Simulation summary

Y5Te (P4/mmm), Br substituting for Te, 1 in 4; HSE06 hybrid DFT (remark: doubtful: it includes the strain energy of another functional's geometry); energy of substitution: 1.00 eV
Ti5GaSb2 (I4/mcm), (101) surface, 4.6 Å film; GGA-PBEsol; electronic DOS in a window of about ±0.2 eV centered on the Fermi energy: 1.426 states/eV per atom
(0001) rhombohedral Sc2Pd2Sn surface (R-3m), 9.8-Å-thick slab; HSE06 hybrid DFT; work function Φ: 3.08 eV
trigonal HfZr3Sb2P2 (P3m1); GGA-PBEsol (remark: without LO-TO splitting); maximum zone-center phonon frequency (no LO-TO splitting): 387 cm^-1
InGaWO6 (P-421m), (100) surface, 7.0 Å film; GGA-PBEsol (remark: doubtful: the cells may differ in a second way, such as a distortion that only some of them made, so their differences needn't come from the stated change); calculated direct band gap: 2.380 eV
Au3In2Sn, (010) slab, ≈8-Å-thick layer with the outermost In substituted by Bi, indices in the ordered crystal's lattice basis; GGA-PBEsol; work function Φ: 4.14 eV
Cu2Sb2S5, tin-for-antimony substitution (Sn_Sb) in a sheet, 1 out of 8; r2SCAN meta-GGA (remark: doubtful: the cells may differ in a second way, such as a distortion that only some of them made, so their differences needn't come from the stated change); electronic DOS in a window of about ±0.4 eV centered on the Fermi energy: 0.496 states/eV per atom
tetragonal ZnO (zinc oxide) (I4cm), (110) surface plane, 13.5-Å-thick slab; r2SCAN-L; electron affinity (EA): 4.52 eV; vs expt.: ZnO (P63mc): electron affinity = 4.17 eV
orthorhombic Sn3O4 (tritin tetroxide) (Pbam), (100) surface plane, 18.2-Å-thick slab; SCAN+rVV10; ionization potential (IP): 5.43 eV
Li2BaMnV2O8 (P-3), neutral O vacancy (5-fold site), 42-atom cell; r2SCAN meta-GGA (remark: doubtful: the cell's symmetry or starting geometry may have kept it from a lower structure); mean radial displacement of the defect's first coordination shell (positive outward): 0.729 Å; greatest distance moved by any host atom: 0.762 Å
(010) orthorhombic Y2NiGe6 surface (Amm2), 5.9-Å-thick slab; r2SCAN+SOC (remark: doubtful: it includes the strain energy of another functional's geometry); γ_surf: 1.16 J/m2
(100) tetragonal Ga2SbS4 surface (I4/m), 7.2-Å-thick slab; r2SCAN meta-GGA; γ_surf: 0.17 J/m2